DFT results

r2SCAN meta-GGA run on LaY4Ag (P4/mmm), Pd substituting for Ag, 1 in 4 finished: substitutional energy = -1.11 eV